{"compound": "Si dangling bond (backed by three O) with added F near the interface of SiO2 on Si0.75Ge0.25(001) strained to Si", "system": "3.6 Å into the amorphous SiO2 from interface 2", "method": "HSE", "remark": "one site in one model; the site was built around H, so may be tight; a lower structure may be missing; not checked against measurements", "binding energy of F relative to a free F atom (positive if bound), charge state 0 before and after binding [eV]": 6.94, "binding energy relative to an isolated F atom (positive if bound) with the Fermi level at the valence band maximum of Si₀.₇₅Ge₀.₂₅ [eV]": 6.94, "Eb vs. free F atom (EF = Ev + Eg/2 in Si₀.₇₅Ge₀.₂₅, > 0 if bound) [eV]": 6.94, "Eb vs. free F atom (EF = Ec of Si₀.₇₅Ge₀.₂₅, > 0 if bound) [eV]": 6.94}
{"compound": "PCH₃ on Al/Cu-terminated η2-CuAl(001) (axis setting b < c < a)", "method": "rev-vdW-DF2", "remark": "this method missed its lab check", "formation energy relative to CH₄(g), PH₃(g) and H₂(g) [eV]": -0.72}
{"compound": "wurtzite AlN", "space_group": "P63mc", "system": "Re on Al's site, charge +2, spin 1, about C3v symmetry, nucleus: Re with 4 N at 1.91 to 1.97 Å, part of the defect and with the most spin", "method": "PBEsol on HSE06 geometries", "net unpaired spin inside the atomic Voronoi polyhedron [electrons]": 1.268}
{"compound": "Ti2AlC", "space_group": "P63/mmc", "system": "He trapped at a vacancy of Al", "method": "RPBE on rescaled r²SCAN geometries", "remark": "not checked against measurements", "base-10 logarithm of the number of vacancies per host atom needed to bind half of the helium atoms at 100 °C": -24.6, "base-10 logarithm of the number of vacancies per host atom needed to bind half of the helium atoms at 400 °C": -14.0, "base-10 logarithm of the number of vacancies per host atom needed to bind half of the helium atoms at 800 °C": -9.1}
{"compound": "α-cristobalite SiO2(101) with 4.9 single silanols per nm²", "system": "band of the C-O stretch of CO bonded to Ru (the lower in wavenumber of 2 such; one mode per cell) at the reacting site after the step O-Ru(C5H5)(CO)2* + H2O → O-Ru(OH)(CO)2* + CpH (earlier: RuCpEt(CO)2 binds at O-H and loses Et as C2H6), 1.6 nm² cell", "method": "r²SCAN+rVV10", "remark": "the product may have lower forms", "mean bond length ⟨r⟩ of the stretching bonds [Å]": 1.146, "longitudinal Cartesian force constant between the bonded atoms [eV/Å²]": 103.5}
{"compound": "lanthanum-doped ZrO₂, monoclinic P21/c polymorph, 6.25% cation-site substitution, 1.56% of O sites vacant as compensation", "system": "clamped to the polar phase's (001) plane at -3% biaxial strain, in its own lowest orientation, one quasi-random Zr30La2O63 cell", "method": "DFT-LDA", "remark": "not checked against measurements", "total energy relative to the ferroelectric orthorhombic (Pca2_1) film [meV per formula unit]": 0.3}
{"compound": "Ta2N", "space_group": "P-3m1", "system": "free-standing 0.62 nm diameter [10-10] nanowire, 12 atoms per repeat, as Ta8N4", "method": "RPBE on rescaled r²SCAN geometries", "remark": "not checked against measurements", "formation energy per atom relative to the parent bulk crystal at 0 K [eV atom⁻¹]": 1.607, "surface excess energy based on nominal area at 0 K [J/m²]": 2.93}
{"compound": "amorphous Ta2O5 with 4.7 OH per nm²", "system": "Al atom (in C3H8AlO2; bonded to 2 O, and to 2 O of the surface) of the adsorbed product of the step O-AlMe(OiPr)* + H2O → O-Al(OH)(OiPr)* + CH4 (earlier: AlMe2(OiPr) monomer binds at O-H and loses Me as CH4), coverage 0.79 per nm²", "method": "r²SCAN ΔSCF on r²SCAN+rVV10 geometries", "remark": "its lab check passed, but had no case like this; one small patch, and a learned potential made the glass; the surface is metastable, as it has a lower form; its calibration, in a metal, may not carry over; the product may have lower forms", "Al 2p3/2 binding energy (referenced to the vacuum level of the adsorbate-free surface, calibrated to one measured line) [eV]": 78.56}
{"compound": "substrate-free ZrO₂ film with a thickness of 6 cation layers, cut parallel to the (100) plane of the polar Pca21 crystal", "system": "polar axis c, with 1 HCl taken up on each face per 26 Å² cell", "method": "LDA on r²SCAN+rVV10 geometries", "remark": "not checked against measurements; the bare film is only metastable", "reaction energy per HCl taken up by the bare film (negative if exothermic) [eV]": -2.079}
{"compound": "tantalum nitride", "space_group": "P6̄2m, no. 189", "system": "Cd substitutional on Ta, the lowest of the inequivalent sites", "method": "r²SCAN", "remark": "not checked against measurements; may not be converged with the cell's size", "solution energy of Cd relative to bulk Cd and bulk Ta [eV]": 4.33}
{"compound": "amorphous In-Zn-O with In:Zn = 1:1", "system": "O atom (bonded to 3 In and 1 Zn at 1.99 to 2.29 Å), defect-free, quenched sample 5", "method": "HSE06 on r²SCAN geometries", "remark": "such values missed their lab check; a learned potential made the glass", "¹⁷O NMR quadrupolar coupling parameter C_Q [MHz]": 3.00}
{"compound": "an N vacancy with added H near the interface of Si3N4 on Si(001)", "system": "2.1 Å into the amorphous Si3N4 from interface 1", "method": "TASK", "remark": "one site in one model; one charge is only metastable; includes a wider rearrangement of the stack; the defect moves or rebonds away from this site; the same calculation in HSE06 missed its lab check", "ε(+1/0) − E_VBM, Si [eV]": -2.75, "ε(0/-1) − E_VBM, Si [eV]": 2.17}
{"compound": "silicon", "space_group": "Fd3̄m, no. 227", "system": "substitutional Mn on the Si site at a perfect 60° dislocation, Burgers vector 1/2⟨110⟩, line along ⟨110⟩, glide plane (111), core structure: glide set, with a 5/7 ring and its core atoms paired along the line, one defect per 15.4 Å of line", "method": "HSE06 on r²SCAN geometries", "remark": "the same calculation in r2SCAN missed its lab check", "segregation energy to the dislocation for charge state 0, sign chosen so that positive means attraction [eV]": 1.49, "segregation energy to the dislocation for charge state +1, sign chosen so that positive means attraction [eV]": 1.62, "segregation energy to the dislocation for charge state -1, sign chosen so that positive means attraction [eV]": 1.42}
{"compound": "shorted wurtzite-Al₀.₆₇Sc₀.₃₃N (0001) capacitor with Mo(110) as the lower and Al(111) as the upper electrode", "system": "8 cation planes thick, ordered alloy with zigzag chains of the rarer cation, bcc Mo and fcc Al strained to fit the film, abrupt single-domain model, polarized away from the top interface, at the interface that the polarization points toward", "method": "r²SCAN+rVV10", "remark": "not checked against measurements; an electrode reconstructed", "areal density of contacts between scandium in the film and molybdenum in the electrode [per nm²]": 16.9, "minimum Sc(film)–Mo(electrode) interatomic distance d_min [Å]": 2.77, "average length of interfacial contacts between Sc atoms of the film and Mo atoms of the electrode [Å]": 3.47}
{"compound": "(0001)-oriented α-Al₂O₃ with its surface hydroxylated to 15.3 bridging OH per nm²", "system": "Br atom (in AlBr; bonded to Al) of the adsorbed product of the step O-H* + O-AlBr2* → (O)2AlBr* + HBr (earlier: AlBr3 monomer binds at O-H and loses Br as HBr), coverage 0.73 per nm²", "method": "r²SCAN ΔSCF on r²SCAN+rVV10 geometries", "remark": "its lab check passed, but had no case like this; the product may have lower forms", "Br 3d5/2 binding energy (referenced to the vacuum level of the adsorbate-free surface, calibrated to one measured line) [eV]": 73.24}
{"compound": "bare (1̄11)-oriented monoclinic HfO₂ surface", "system": "ordered monolayer of the carboxylic acid C7HF5O2 (R-COOH → RCOO* + H*, R = pentafluorophenyl, H* on a surface anion), 2.29 molecules per nm², 1 per cell", "method": "r²SCAN+rVV10 on rev-vdW-DF2 geometries", "remark": "this kind of calculation missed its lab check; such changes were mostly too negative", "coating-induced work function change Δφ from the vacuum level shift under flat-band conditions [eV]": -0.60}